Computed values

Formula  Space group  System  Functional  Remark  E_surf [J/m2]
(10-10)-oriented Zr3O surface  #167  4.8 Å slab  r2SCAN+rVV10  doubtful: it includes the strain energy of another functional's geometry  2.09
Au2SnBi  Pmmn  (100) surface, 4.4 Å film  DFT-HSE06  doubtful: it includes the strain energy of another functional's geometry  0.53
Ir4Pt5  I4/mmm  (110) surface, 11.7 Å film  DFT-PBEsol  -  3.06
IrNi5  Cm  (010) surface, 3.8 Å film  DFT-HSE06  doubtful: it includes the strain energy of another functional's geometry  1.89
(100)-oriented Au2EuGe2 surface  #139  8.8 Å slab  DFT-PBEsol  -  0.98
(110)-oriented half-Heusler PtLuSb surface  -  11.4 Å slab  MACE-MPA-0 (machine-learned potential)  -  1.08
(11-20)-oriented Zn4S3Te surface  #160  5.9 Å slab  DFT-r2SCAN  -  0.41
Au3AgSn3  R-3  (0001) surface, 11.5 Å film  DFT-r2SCAN  -  0.38